When O4PbSr3 (#38) ((100) biaxial strain, ε = +4.5%) is calculated with HISS, the calculated band gap is 3.19 eV.